First-principles data

| Compound | System | Functional | Remark | Result |
|---|---|---|---|---|
| an O vacancy near the interface of SiO2 on Si0.75Ge0.25(001) strained to Si | 0.9 Å into the Si0.75Ge0.25 from interface 1, total charge 0, reaction: Si-Si + H2 → Si-H + H-Si | r2SCAN + harmonic transition-state theory | one path at one site in one model; the reactants have a lower arrangement; only H's modes are counted; no tunnelling; not checked against measurements | kf,H/kf,D at 125 °C 2.2; kf,H/kf,D at 400 °C 2.1 |
| •Si≡O_3 centre near the Si(001)/SiO2 interface (model 3) | 3.6 Å into the amorphous SiO2 from interface 2, total charge 0, reaction: Si• + H2O → Si-OH + H | r2SCAN + harmonic transition-state theory | one path at one site in one model; the released atom ends up bonded, not free; only H's modes are counted; no tunnelling; not checked against measurements | kf,H/kf,D at 125 °C 5.5; kf,H/kf,D at 400 °C 2.9 |
| Si DB with three C nearest neighbours near the interface of SiO2/4H-SiC, polar faces | 0.8 Å into the 4H-SiC from interface 1, the Si face, (0001), of 4H-SiC against SiO2, total charge 0, reaction: Si• + HF → Si-F + H | r2SCAN + harmonic transition-state theory | one path at one site in one model; the released atom ends up bonded, not free; more than one step, with one saddle converged; only H's modes are counted; no tunnelling; not checked against measurements | kf,H/kf,D at 125 °C 5.6; kf,H/kf,D at 400 °C 2.8; deuterium kinetic isotope effect (kH/kD) for the backward reaction at 125 °C 3.1; deuterium kinetic isotope effect (kH/kD) for the backward reaction at 400 °C 2.0 |
| Si4O5N2 on Si(001) | Si dangling bond (backed by three Si, a centre of the Pb family) near the interface, 0.9 Å into the Si from interface 1, total charge +1, reaction: among the atoms of Si-H + H in a bond of the channel, a step that breaks Si-H and Si-H and forms Si-Si and H-H | r2SCAN + harmonic transition-state theory | one path at one site in one model; a more direct path may be much lower; a lower spin state wasn't relaxed; only H's modes are counted; no tunnelling; the same calculation in HSE06 missed its lab check | kf,H/kf,D at 125 °C 1.1; kf,H/kf,D at 400 °C 1.1 |
| near-interface regular oxygen atom, a-Al2O3 on a-In3GaZn2O8 | 2.1 Å into the amorphous Al2O3 from interface 2, total charge +1, reaction: O-H → H on another O, sought towards the channel's middle | r2SCAN + harmonic transition-state theory | one path at one site in one model; only H's modes are counted; no tunnelling; not checked against measurements | kf,H/kf,D at 125 °C 3.0; kf,H/kf,D at 400 °C 2.0 |
| Ge dangling bond bonded to two O atoms and one Ge atom near the interface between GeO2 and Ge(001) in model 2 | 1.1 Å into the amorphous GeO2 from interface 1, total charge 0, reaction: Ge• + H2 → Ge-H + H | r2SCAN + harmonic transition-state theory | one path at one site in one model; only H's modes are counted; no tunnelling; not checked against measurements | kf,H/kf,D at 125 °C 4.2; kf,H/kf,D at 400 °C 2.7 |
| an O vacancy near the interface of amorphous Al2O3 on amorphous InGaZn4O7 | 1.9 Å into the amorphous Al2O3 from interface 1, total charge +2, reaction: H in the O vacancy + H on a nearby anion → the vacancy + H2 | r2SCAN + harmonic transition-state theory | one path at one site in one model; the reactants have a lower arrangement; only H's modes are counted; no tunnelling; not checked against measurements | kf,H/kf,D at 125 °C 3.7; kf,H/kf,D at 400 °C 2.3 |
| a regular Hf-O bond near the interface of amorphous HfO2 on amorphous InGaZn4O7 | 0.9 Å into the amorphous HfO2 from interface 1, total charge 0, reaction: Hf-O + H2 → Hf-H + H-O | r2SCAN + harmonic transition-state theory | one path at one site in one model; the reactants have a lower arrangement; only H's modes are counted; no tunnelling; not checked against measurements | kf,H/kf,D at 125 °C 2.2; kf,H/kf,D at 400 °C 1.9 |
| Si₂Ge≡Ge• centre near the SiO2/relaxed Si0.25Ge0.75(001) interface | 0.9 Å into the Si0.25Ge0.75 from interface 1, total charge 0, reaction: Ge-H → bare Ge + H in a nearby bond | r2SCAN + harmonic transition-state theory | one path at one site in one model; only H's modes are counted, with one too many at the saddle; no tunnelling; the same calculation in HSE06 missed its lab check | kf,H/kf,D at 125 °C 1.2; kf,H/kf,D at 400 °C 1.1 |
| a Si dangling bond (backed by one Ge, one O and one Si) near the interface of HfO2/SiO2 on Si0.5Ge0.5(001) strained to Si | 0.4 Å into the Si0.5Ge0.5 from interface 4, the lower (001) face of Si0.5Ge0.5 against SiO2, total charge +1, reaction: Si-H + H on an anion → bare Si + H2 | r2SCAN + harmonic transition-state theory | one path at one site in one model; the reactants have a lower arrangement; only H's modes are counted; no tunnelling; the same calculation in HSE06 missed its lab check | kf,H/kf,D at 125 °C 6.0; kf,H/kf,D at 400 °C 3.0 |
| near-interface regular oxygen atom, a-Al2O3 on a-InGaZnO4 | 3.9 Å into the amorphous InGaZnO4 from interface 2, total charge +1, reaction: O-H → H on another O, sought towards the channel's middle | r2SCAN + harmonic transition-state theory | one path at one site in one model; may include a change elsewhere in the stack; the reactants have a lower arrangement; only H's modes are counted, with one too many at the saddle; no tunnelling; not checked against measurements | kf,H/kf,D at 125 °C 1.9; kf,H/kf,D at 400 °C 1.4 |
| V_O near the a-SiO2/a-InGaZnO4 interface | 0.3 Å into the amorphous SiO2 from interface 1, total charge +2, reaction: H in the O vacancy + H on a nearby anion → the vacancy + H2 | r2SCAN + harmonic transition-state theory | one path at one site in one model; the H2 is bound to the site; a doubtful saddle; no saddle lies above both ends; only H's modes are counted; no tunnelling; not checked against measurements | kf,H/kf,D at 125 °C 2.2; kf,H/kf,D at 400 °C 1.4 |
| V_N near the interfaces of Si3N4 on polar-terminated GaN | 5.1 Å into the amorphous Si3N4 from interface 1, the Ga face, (0001), of GaN against Si3N4, total charge +1, reaction: among the atoms of the N vacancy + H2, a step that breaks Si-N, Si-N and H-H and forms H-Si, N-Si, Si-H, Si-H and Si-N | r2SCAN + harmonic transition-state theory | one path at one site in one model; a more direct path may be much lower; only H's modes are counted, with one too many at the saddle; no tunnelling; not checked against measurements | kf,H/kf,D at 125 °C 1.1; kf,H/kf,D at 400 °C 1.1 |
| V_O near the a-HfO2/a-InGa3Zn2O8 interface | 0.7 Å into the amorphous InGa3Zn2O8 from interface 2, total charge +2, reaction: H in the O vacancy + H on a nearby anion → the vacancy + H2 | r2SCAN + harmonic transition-state theory | one path at one site in one model; the reactants have a lower arrangement; the start differs between HSE06 and r2SCAN; only H's modes are counted; no tunnelling; not checked against measurements | kf,H/kf,D at 125 °C 2.8; kf,H/kf,D at 400 °C 2.0 |
| V_O near the a-ZrO2/a-SiO2 interface | 5.4 Å into the amorphous SiO2 from interface 1, total charge 0, reaction: Si-Si + H2 → Si-H + H-Si | r2SCAN + harmonic transition-state theory | one path at one site in one model; may include a change elsewhere in the stack; only H's modes are counted; no tunnelling; not checked against measurements | kf,H/kf,D at 125 °C 2.3; kf,H/kf,D at 400 °C 2.1; deuterium kinetic isotope effect (kH/kD) for the backward reaction at 125 °C 3.2; deuterium kinetic isotope effect (kH/kD) for the backward reaction at 400 °C 2.1 |
| regular Hf-O bonding site near the all-amorphous interface of HfO2 on In3GaZn2O8 | 1.7 Å into the amorphous HfO2 from interface 1, total charge 0, reaction: among the atoms of Hf-O + H2, a step that breaks Zn-O and H-H and forms In-H, Zn-O and O-H | r2SCAN + harmonic transition-state theory | one path at one site in one model; a more direct path may be much lower; only H's modes are counted; no tunnelling; not checked against measurements | kf,H/kf,D at 125 °C 2.1; kf,H/kf,D at 400 °C 1.9; deuterium kinetic isotope effect (kH/kD) for the backward reaction at 125 °C 2.4; deuterium kinetic isotope effect (kH/kD) for the backward reaction at 400 °C 1.8 |
| O vacancy near the interface in HfO2/SiO2/Si(001) | 0.1 Å into the amorphous SiO2 from interface 3, the second interface of SiO2 with HfO2, total charge +1, reaction: H in the O vacancy → the vacancy + H on a nearby anion | r2SCAN + harmonic transition-state theory | one path at one site in one model; only H's modes are counted; no tunnelling; not checked against measurements | kf,H/kf,D at 125 °C 1.9; kf,H/kf,D at 400 °C 1.6 |
| a regular As-As bond near the interface of Al2O3 on As-terminated GaAs(001) | 1.0 Å into the GaAs from interface 1, the upper As-terminated (001) face of GaAs against Al2O3, total charge 0, reaction: As-As + H2 → As-H + H-As | r2SCAN + harmonic transition-state theory | one path at one site in one model; only H's modes are counted, with one too many at the saddle; no tunnelling; not checked against measurements | kf,H/kf,D at 125 °C 1.7; kf,H/kf,D at 400 °C 1.4; deuterium kinetic isotope effect (kH/kD) for the backward reaction at 125 °C 1.2; deuterium kinetic isotope effect (kH/kD) for the backward reaction at 400 °C 1.1 |
| V_O near the a-Y2O3/a-SiO2 interface | 1.3 Å into the amorphous Y2O3 from interface 1, total charge +1, reaction: H in the O vacancy → the vacancy + H on a nearby anion | r2SCAN + harmonic transition-state theory | one path at one site in one model; only H's modes are counted, with one too many at the saddle; no tunnelling; not checked against measurements | kf,H/kf,D at 125 °C 0.8; kf,H/kf,D at 400 °C 0.9 |
| regular O atom near the interface of amorphous Al2O3 on ZnO(11-20) | 3.1 Å into the amorphous Al2O3 from interface 1, total charge +1, reaction: O-H → H on another O, sought towards the channel's middle | r2SCAN + harmonic transition-state theory | one path at one site in one model; only H's modes are counted; no tunnelling; not checked against measurements | kf,H/kf,D at 125 °C 3.1; kf,H/kf,D at 400 °C 2.1; deuterium kinetic isotope effect (kH/kD) for the backward reaction at 125 °C 3.5; deuterium kinetic isotope effect (kH/kD) for the backward reaction at 400 °C 2.3 |
| N vacancy close to the Si(001)/Si3N4 interface | 0.1 Å into the Si from interface 1, total charge +2, reaction: H in the N vacancy → the vacancy + H on a nearby anion | r2SCAN + harmonic transition-state theory | one path at one site in one model; only H's modes are counted; no tunnelling; not checked against measurements | kf,H/kf,D at 125 °C 2.1; kf,H/kf,D at 400 °C 1.7 |
| O vacancy near the interface of amorphous Al2O3 on the (001) surface of bixbyite In2O3 | 2.4 Å into the bixbyite In2O3 from interface 1, total charge +2, reaction: H in the O vacancy + H on a nearby anion → the vacancy + H2 | r2SCAN + harmonic transition-state theory | one path at one site in one model; the reactants have a lower arrangement; only H's modes are counted; no tunnelling; not checked against measurements | kf,H/kf,D at 125 °C 2.8; kf,H/kf,D at 400 °C 2.1 |
| O vacancy near the interface between monoclinic HfO2(001) and amorphous SiO2, HfO2 on top | 0.2 Å into the monoclinic HfO2 from interface 1, total charge +2, reaction: H in the O vacancy + H on a nearby anion → the vacancy + H2 | r2SCAN + harmonic transition-state theory | one path at one site in one model; the bonds that change differ from those named; may include a change elsewhere in the stack; more than one step, with one saddle converged; only H's modes are counted; no tunnelling; not checked against measurements | kf,H/kf,D at 125 °C 3.0; kf,H/kf,D at 400 °C 2.0; deuterium kinetic isotope effect (kH/kD) for the backward reaction at 125 °C 1.1; deuterium kinetic isotope effect (kH/kD) for the backward reaction at 400 °C 1.4 |
| near-interface N vacancy in Al2O3/GaN(0001) | 6.2 Å into the GaN from interface 2, the N face, (000-1), of GaN against Al2O3, total charge +2, reaction: H in the N vacancy → the vacancy + H on a nearby anion | r2SCAN + harmonic transition-state theory | one path at one site in one model; only H's modes are counted; no tunnelling; not checked against measurements | kf,H/kf,D at 125 °C 1.1; kf,H/kf,D at 400 °C 1.3 |